| compound | symmetry | system | theory | remark | result |
|---|---|---|---|---|---|
| Al<sub>8</sub>P<sub>4</sub>As<sub>3</sub>Sb | P3m1, #156 | -1.5% uniaxial strain parallel to [11-20] | r²SCAN | - | energy relative to the unstrained cell 1.975 meV/atom; uniaxial stress, positive in tension -1.894 GPa |
| Mg<sub>3</sub>Hg<sub>2</sub>SSe<sub>4</sub> | R3m, #160 | - | PET-OMAD-S (machine-learned potential) | - | lowest optical phonon at the zone centre (negative if imaginary) 17.99 cm⁻¹ |
| ZrTi<sub>3</sub>S<sub>8</sub> | R-3m, #166 | - | rVV10 | - | volume 21 Å³ per atom |
| Zr<sub>5</sub>C | R-3m, #166 | - | r²SCAN | without LO-TO splitting | highest zone-center phonon 574 cm⁻¹ |
| BeHg<sub>4</sub>S<sub>4</sub>Te | R3m, #160 | - | r²SCAN | - | density 7.000 g/cm³; mean distance to the nearest neighbour 2.434 Å; lattice constant a 4.112 Å; lattice constant c 51.87 Å; mean distance from the Hg site to its 4 nearest neighbours 2.611 Å |
| Hf4InAl | P-6m2 | - | GGA-PBEsol | - | elastic constant C33 223.3 GPa; elastic constant C44 56.24 GPa; Poisson's ratio (Hill average) 0.295; longitudinal speed of sound in a polycrystal 4.046 km/s; transverse speed of sound in a polycrystal 2.180 km/s; elastic Debye temperature 266.2 K |
| Cd<sub>5</sub>Hg<sub>3</sub>S<sub>8</sub> | P3m1, #156 | - | GGA-PBEsol | - | formation energy -0.5 eV per atom |
| LiCa<sub>2</sub>AgBr<sub>6</sub> | R3, #146 | - | AM05 | - | volume 29 Å³ per atom |
| Hf<sub>2</sub>V<sub>3</sub>Cu | R-3m, #166 | - | GGA-PBEsol | - | bulk modulus 162 GPa |
| MnPd<sub>5</sub> | P-62m, #189 | - | r2SCAN+rVV10 | not the ground state | volume 15 Å³ per atom |
| Hg<sub>3</sub>S<sub>2</sub>Se | Immm, #71 | cell parameters taken from Cd<sub>3</sub>S<sub>2</sub>Se | DFT-LDA | - | density of states within about 0.2 eV of the Fermi level 0.410 states/eV per atom |
| PtAu<sub>2</sub>Zn<sub>3</sub> | P4/mmm, #123 | cell parameters taken from NiAu<sub>2</sub>Zn<sub>3</sub> | SevenNet-0 (machine-learned potential) | without LO-TO splitting | highest zone-center phonon 198 cm⁻¹ |
| RbY<sub>2</sub>CsS<sub>4</sub> | P-6m2, #187 | - | BEEF-vdW | - | elastic constant C13 20.52 GPa; elastic constant C33 78.07 GPa; elastic constant C44 21.89 GPa; Poisson's ratio (Hill average) 0.244; longitudinal speed of sound in a polycrystal 4.436 km/s; transverse speed of sound in a polycrystal 2.580 km/s |
| PbTiO<sub>3</sub> | Pnma, #62 | cell parameters taken from CaTiO<sub>3</sub> | GGA-PBEsol | - | calculated band gap 1.3 eV |
| CdPbN<sub>2</sub> | I-42d, #122 | - | GGA-PBEsol | - | elastic constant C44 57.47 GPa; Poisson's ratio (Hill average) 0.348; longitudinal speed of sound in a polycrystal 4.282 km/s; transverse speed of sound in a polycrystal 2.066 km/s; elastic Debye temperature 270.1 K |
| ZrHf<sub>2</sub>CuN | P4/mmm, #123 | - | HSE | - | bulk modulus 164 GPa |
| Al<sub>3</sub>Ni<sub>2</sub> | Immm, #71 | - | PET-OMat-S (machine-learned potential) | - | volume 13 Å³ per atom |
| HgZn<sub>4</sub>Se<sub>4</sub>Te | Imm2, #44 | - | GGA-PBEsol | - | shear modulus (Hill average) 23.53 GPa; Young's modulus (Hill average) 62.29 GPa; Poisson's ratio (Hill average) 0.324; longitudinal speed of sound in a polycrystal 3.841 km/s; transverse speed of sound in a polycrystal 1.961 km/s |
| BaAuZn<sub>3</sub> | I4mm, #107 | - | r²SCAN | - | volume 22 Å³ per atom |
| MgCdZn<sub>5</sub>Te<sub>7</sub> | R3m, #160 | - | GGA-PBEsol | - | calculated smallest direct gap 1.074 eV |
| AgCu<sub>2</sub>Al | P-6m2, #187 | - | PET-OMAD-S (machine-learned potential) | - | bulk modulus 122 GPa |
| Ga<sub>4</sub>PAs<sub>2</sub>Sb | P-4m2, #115 | - | PET-OMat-S (machine-learned potential) | without LO-TO splitting | highest zone-center phonon 322 cm⁻¹ |
| Nb<sub>2</sub>O<sub>2</sub>IBr<sub>3</sub> | P1, #1 | - | r2SCAN+D3(BJ) | - | volume 24 Å³ per atom |
| BaCaPbBi | Pmmm, #47 | - | GGA-PBEsol | - | bulk modulus 34 GPa |